Simulation summary

formula	case	method	remark	⁶⁷Zn quadrupolar coupling constant C_Q [MHz]
amorphous ternary oxide containing gallium and zinc in a mole ratio of 1 to 5	Zn atom (bonded to 4 O; 3.47 Å from the defect) at interstitial H (charge +1; as a hydroxyl; nearest metals Ga at 2.3 Å, Zn at 2.6 Å, Ga at 2.7 Å, Zn at 2.9 Å and Zn at 3.1 Å)	HSE06 on r²SCAN geometries	such values missed their lab check; a learned potential made the glass	-25.4
amorphous oxide with a metal composition of In:Ga:Zn = 5:1:6	Zn atom (bonded to 5 O; to 4 O without the defect; 3.60 Å from the defect) at an O vacancy holding two H (charge 0; as two H on metals; the missing O was bonded to 3 In; nearest metals In at 2.0 Å, In at 2.4 Å, In at 2.5 Å, In at 2.6 Å and In at 3.1 Å)	HSE06 on r²SCAN geometries	such values missed their lab check; a learned potential made the glass; includes a lasting rearrangement of the glass	14.5